First-principles data

Crystal & Symmetry & Case & Theory & Remark & Result \\
\hline
F_O in a-InGaZnO$_{4}$ (cooling rate 3 K/ps) & - & O site originally coordinated by Ga (1.84 Å) and two In (2.06 and 2.12 Å) & DD-PBE0 & a learned potential made the glass; not checked against measurements; one site in one model & transition level below conduction band (+1/-1) -0.41 eV \\
the gas-phase dissociative ionization e⁻ + MoCp(allyl) → Mo(allyl) + Cp⁺ + 2 e⁻ & - & - & r2SCAN-D4//ωB97X-D3(BJ) & not checked against measurements; a ground state's spin is unsure & thermochemical threshold energy at 0 K 12.14 eV \\
a-SiCN:H with 39 at.% H (modeled as Si$_{36}$N$_{22}$C$_{28}$H$_{54}$) & - & reaction Si-H + CH3OH → Si-OCH3 + H2 of one molecule with one Si-H bond, reaction at Si having 1 Si–H, 2 Si–N and 1 Si–C bonds, cleaving a representative 1.49 Å bond to H that is coordinated to 1 Si & rev-vdW-DF2 on r2SCAN+rVV10 geometries & not checked against measurements; the glass is a bond-switching model & energy of the molecule beside the bond before it reacts (relative to the free gas and the empty glass) -0.50 eV \\
4H-silicon carbide & P6$_{3}$mc, #186 & N$_\text{C}$-V$_\text{Si}$ associate, 4H polytype, charge -2, spin 1/2, on the hexagonal site of C and the quasi-cubic site of Si, about C1 symmetry, nucleus: Si with 4 C at 1.83 to 1.90 Å, 1.83 Å from the atom with the most spin, the higher in isotropic coupling's size of 2 such & PBEsol on HSE06 geometries & the isotropic part lacks core polarization & isotropic ²⁹Si hyperfine coupling a 22.1 MHz; axial ²⁹Si hyperfine coupling b (A∥ = a + 2b) 0.26 MHz \\
diamond-cubic germanium & - & N$_\text{Ge}$ defect, 1E20 defects/cc, defect charge -1, free-carrier scattering off & PBEsol (partly with r2SCAN force constants) + T-matrix and Boltzmann transport & the same calculation in r2SCAN missed its lab check on dopants that give free carriers; from a small supercell, whose images affect the defect strongly; the host's gap nearly or wholly closes in this functional; the force constants are rough & reduction of the lattice thermal conductivity at 300 K 25 %; added thermal resistivity at 300 K 6.6 m K/kW \\
2×1 reconstruction of Si(100) with one OH and one H coadsorbed on each dimer and OH at the same end of every dimer in a row & - & inhibitor layer of (dimethylamino)trimethylsilane (bound by SiMe3(NMe2) + H* → SiC3H9* + C2H7N), surface cell area 1.18 nm² & optB88-vdW//r2SCAN+rVV10 & r2SCAN+rVV10 missed its lab check on layers' densities and losses & saturation coverage (until sites run out or further molecules gain over 0.5 eV less than the first) 3.4 molecules per nm² \\
single Ni atom adsorbed on monolayer 1T-HfS$_{2}$ & - & - & transition-state theory on HSE06//r2SCAN+rVV10 with r2SCAN+rVV10's prefactor & the same calculation in r2SCAN+rVV10 missed its lab check on barriers & rate per path of hopping in the easiest direction (25 °C) 0.0015 s⁻¹; rate per path of hopping in the easiest direction (100 °C) 1.9 s⁻¹; rate per path of hopping in the easiest direction (250 °C) 6500 s⁻¹; rate per path of hopping in the easiest direction (400 °C) 600000 s⁻¹ \\
amorphous SiO$_{2}$ surface at a coverage of 4.1 OH per nm² & - & surface Si atom (bonded to 3 O, and to O of the adsorbate; 1.7 Å below the adsorbate-free surface's top heavy atom) beside reacted SO2 (inserted into a surface Si-O bond), adsorption density 0.69 nm⁻² & PBEsol ΔSCF on r2SCAN+rVV10 geometries & its lab check passed, but had no case like this; one small patch, and a learned potential made the glass; the surface is metastable, as it has a lower form; other products may be lower & core-level Si 2p3/2 binding energy (from the vacuum level of the adsorbate-free surface, calibrated to one measured line) 108.84 eV; core-level Si 2p3/2 binding-energy shift (relative to the substrate's own line) 0.25 eV \\
monoclinic hafnium oxide & - & N$_\text{O}$-Y$_\text{Hf}$ associate, charge +4, at a 3-fold site of O, C1 symmetry, local vibrational mode: the highest of 3, mainly a stretch of O-N & DFT-r2SCAN & - & share of the mode's kinetic energy (on the defect's N) 0.56; share of the mode's kinetic energy (on an O 1.25 Å from the defect's N) 0.42 \\
tetragonal barium titanate & - & Cr$_\text{Ba}$ defect & DFT-r2SCAN & the perfect host is probably unstable at 0 K & local moment on the Cr atom (charge 0, in its PAW sphere) 3.23 μB \\
an extra Li atom in amorphous Ti37Al27C36 & - & relaxed from the largest voids, mean over sites & DFT-r2SCAN & not checked against measurements; a learned potential made the glass & solution energy (against bulk Li) 0.17 eV \\
bixbyite dysprosium oxide & - & Ca$_\text{Dy}$ defect, substitutional site 8a, coordination number 6 with O ligands, mean bond length at the site 2.28 Å & r2SCAN with HSE06 band edges + a polaron self-interaction correction & this method missed its lab check on levels & zero phonon line (electron capture at charge 0) 4.48 eV; relaxation energy (electron capture at charge 0) 1.01 eV; mean phonon energy (electron capture at charge 0) 45 meV; lower bound on the Huang Rhys factor (electron capture at charge 0) 22.4; classical barrier to nonradiative capture (electron capture at charge 0) 2.96 eV; emission width at 300 K (electron capture at charge 0) 0.60 eV \\
wurtzite Al0.75Sc0.25N with O on 12.5% of the anion sites and compensating vacancies on 4.17% of the cation sites & - & stress-free, one quasi-random Al34Sc12N42O6 cell & r2SCAN+rVV10 & - & effective coordination number of O 2.8; mean bond length of O 1.860 Å \\
gaseous AlF2Br⁻ & - & doublet, anion of: bromodifluoroaluminium & ωB97X-D3(BJ) & - & Al-F distance (center to ligand) 1.701 Å; Al-Br distance 2.388 Å; Br-Al-F angle 107 degrees; F-Al-F angle 109 degrees \\
fcc nickel & - & B$_\text{i}$ defect, minimum-energy geometry along the jump path & RPBE & - & local moment on the solute 0.0 μB; change in the total moment from the defect -2.5 μB \\
gas-phase reaction P(OiPr)3 + NH3 → P(NH2)(OiPr)2 + iPrOH & - & - & CCSD(T)//PBE0-D3(BJ) & not checked against measurements; the barrier from the reactants' complex may be much higher & activation enthalpy at 298 K (one step, from separated reactants) 215.2 kJ/mol \\